[DFT-LDA] monolayer WSe2 on bilayer MoSe2 with the bottom-to-top stacking sequence AbA CaC AcA, stacking sequence read from the bottom up, capital letters denote anions, lattice-matched by strain (remark: not checked against measurements; the LDA lacks long-range dispersion): interlayer binding energy per unit area per interface = 13.30 meV Å⁻²